DFT results

compound  space group  theory  result
ZrTiS6  Pm  r²SCAN+rVV10  average partial charge on zirconium by Bader partitioning 2.10 e; average partial charge on titanium by Bader partitioning 1.81 e; average partial charge on sulfur by Bader partitioning -0.65 e
intermetallic TbAuIn  P-62m  DFT (r2SCAN)  average partial charge on terbium by Bader partitioning 1.62 e; average partial charge on gold by Bader partitioning -1.61 e; average partial charge on indium by Bader partitioning -0.01 e
Tl2Cu3(SeO3)6  P-1  r²SCAN+U  average partial charge on thallium by Bader partitioning 1.72 e; average partial charge on copper by Bader partitioning 1.28 e; average partial charge on selenium by Bader partitioning 2.07 e; average partial charge on oxygen by Bader partitioning -1.10 e
intermetallic Ba10SrCa6  C2/m  DFT (r2SCAN)  average partial charge on barium by Bader partitioning 0.45 e; average partial charge on strontium by Bader partitioning 0.52 e; average partial charge on calcium by Bader partitioning -0.84 e
Ba3Fe2ZrO9 (barium iron zirconium oxide)  P-3m1  r²SCAN+U  average partial charge on barium by Bader partitioning 1.58 e; average partial charge on iron by Bader partitioning 1.95 e; average partial charge on zirconium by Bader partitioning 2.58 e; average partial charge on oxygen by Bader partitioning -1.25 e
inverse Heusler Mn2NiAl  -  DFT (r2SCAN)  average partial charge on manganese by Bader partitioning 0.05 e; average partial charge on nickel by Bader partitioning -1.28 e; average partial charge on aluminum by Bader partitioning 1.17 e
Fr3NbF8  I-42m  DFT (r2SCAN)  average partial charge on francium by Bader partitioning 0.95 e; average partial charge on niobium by Bader partitioning 3.15 e; average partial charge on fluorine by Bader partitioning -0.75 e
TaNi15Sb4 (tantalum nickel antimonide)  P4/mmm  DFT (r2SCAN)  average partial charge on tantalum by Bader partitioning 1.36 e; average partial charge on nickel by Bader partitioning -0.16 e; average partial charge on antimony by Bader partitioning 0.27 e
perovskite-type SmRh3B  -  DFT (r2SCAN)  average partial charge on samarium by Bader partitioning 1.60 e; average partial charge on rhodium by Bader partitioning -0.50 e; average partial charge on boron by Bader partitioning -0.09 e
RbNa2Cu3As2 (rubidium sodium copper arsenide)  R-3m  DFT (r2SCAN)  average partial charge on rubidium by Bader partitioning 0.72 e; average partial charge on sodium by Bader partitioning 0.83 e; average partial charge on copper by Bader partitioning -0.06 e; average partial charge on arsenic by Bader partitioning -1.09 e
La4Au3O4Cl  Amm2  DFT (r2SCAN)  average partial charge on lanthanum by Bader partitioning 2.04 e; average partial charge on gold by Bader partitioning -0.67 e; average partial charge on oxygen by Bader partitioning -1.34 e; average partial charge on chlorine by Bader partitioning -0.79 e
C6H16Br2GeP2  C2/c  r²SCAN+rVV10  average partial charge on germanium by Bader partitioning 0.67 e; average partial charge on carbon by Bader partitioning -0.69 e; average partial charge on phosphorus by Bader partitioning 1.78 e; average partial charge on hydrogen by Bader partitioning 0.08 e; average partial charge on bromine by Bader partitioning -0.66 e
intermetallic TaCuAu2  P4mm  DFT (r2SCAN)  average partial charge on tantalum by Bader partitioning 1.00 e; average partial charge on copper by Bader partitioning -0.20 e; average partial charge on gold by Bader partitioning -0.40 e
Ba3Cu2Zn2As4  P-3m1  r²SCAN+rVV10  average partial charge on barium by Bader partitioning 1.29 e; average partial charge on copper by Bader partitioning -0.08 e; average partial charge on zinc by Bader partitioning 0.54 e; average partial charge on arsenic by Bader partitioning -1.20 e
ZrCoAs2 (zirconium cobalt arsenide)  P4/nmm  DFT (r2SCAN)  average partial charge on zirconium by Bader partitioning 1.68 e; average partial charge on cobalt by Bader partitioning -0.09 e; average partial charge on arsenic by Bader partitioning -0.79 e
intermetallic Y2Pt5Cu2Au  P4/mbm  DFT (r2SCAN)  average partial charge on yttrium by Bader partitioning 1.86 e; average partial charge on platinum by Bader partitioning -0.70 e; average partial charge on copper by Bader partitioning 0.03 e; average partial charge on gold by Bader partitioning -0.26 e
NaGaS3 (sodium gallium sulfide)  P2_1  DFT (r2SCAN)  average partial charge on sodium by Bader partitioning 0.87 e; average partial charge on gallium by Bader partitioning 1.29 e; average partial charge on sulfur by Bader partitioning -0.72 e
Cu3AsO4  P-43m  DFT (r2SCAN)  average partial charge on copper by Bader partitioning 0.74 e; average partial charge on arsenic by Bader partitioning 2.67 e; average partial charge on oxygen by Bader partitioning -1.22 e
RbOsV2O8  C2/m  DFT (r2SCAN)  average partial charge on rubidium by Bader partitioning 0.91 e; average partial charge on osmium by Bader partitioning 2.54 e; average partial charge on vanadium by Bader partitioning 2.25 e; average partial charge on oxygen by Bader partitioning -1.00 e
Pd8As2Te  C2/m  DFT (r2SCAN)  average partial charge on palladium by Bader partitioning -0.08 e; average partial charge on arsenic by Bader partitioning 0.17 e; average partial charge on tellurium by Bader partitioning 0.27 e
La3BiSn4O14 (lanthanum bismuth tin oxide)  R-3m  DFT (r2SCAN)  average partial charge on lanthanum by Bader partitioning 2.18 e; average partial charge on bismuth by Bader partitioning 1.97 e; average partial charge on tin by Bader partitioning 2.57 e; average partial charge on oxygen by Bader partitioning -1.34 e
Mg8IrSn2  Immm  DFT (r2SCAN)  average partial charge on magnesium by Bader partitioning 1.47 e; average partial charge on iridium by Bader partitioning -5.74 e; average partial charge on tin by Bader partitioning -3.00 e
intermetallic Hf3Pt2AuZn3  P-62m  DFT (r2SCAN)  average partial charge on hafnium by Bader partitioning 1.80 e; average partial charge on platinum by Bader partitioning -2.04 e; average partial charge on gold by Bader partitioning -1.40 e; average partial charge on zinc by Bader partitioning 0.02 e
Zn4MnSe5 (zinc manganese selenide)  R3m  DFT (r2SCAN)  average partial charge on zinc by Bader partitioning 0.83 e; average partial charge on manganese by Bader partitioning 1.12 e; average partial charge on selenium by Bader partitioning -0.89 e
ZrZn2Sn  P4/mmm  DFT (r2SCAN)  average partial charge on zirconium by Bader partitioning 1.24 e; average partial charge on zinc by Bader partitioning -0.32 e; average partial charge on tin by Bader partitioning -0.59 e
Ba2MgPd4Ga3  P-4m2  DFT (r2SCAN)  average partial charge on barium by Bader partitioning 1.25 e; average partial charge on magnesium by Bader partitioning 1.45 e; average partial charge on palladium by Bader partitioning -1.06 e; average partial charge on gallium by Bader partitioning 0.10 e
TiVB4 (titanium vanadium boride)  P6/mmm  DFT (r2SCAN)  average partial charge on titanium by Bader partitioning 1.51 e; average partial charge on vanadium by Bader partitioning 1.33 e; average partial charge on boron by Bader partitioning -0.71 e
intermetallic ZrAgZnSn  Pmmm  DFT (r2SCAN)  average partial charge on zirconium by Bader partitioning 1.35 e; average partial charge on silver by Bader partitioning -0.61 e; average partial charge on zinc by Bader partitioning -0.21 e; average partial charge on tin by Bader partitioning -0.53 e
BaScO(AsO4)  C2/c  DFT (r2SCAN)  average partial charge on barium by Bader partitioning 1.64 e; average partial charge on scandium by Bader partitioning 2.13 e; average partial charge on arsenic by Bader partitioning 2.81 e; average partial charge on oxygen by Bader partitioning -1.32 e
Cu3V2O9(O2)  C2/m  DFT (r2SCAN)  average partial charge on copper by Bader partitioning 1.37 e; average partial charge on vanadium by Bader partitioning 2.26 e; average partial charge on oxygen by Bader partitioning -0.78 e
C4H6CdClN3O3S  P-1  r²SCAN+rVV10  average partial charge on chlorine by Bader partitioning -0.67 e
Li2CuO2  C2/m  r²SCAN+U  average partial charge on lithium by Bader partitioning 0.88 e; average partial charge on copper by Bader partitioning 1.05 e; average partial charge on oxygen by Bader partitioning -1.40 e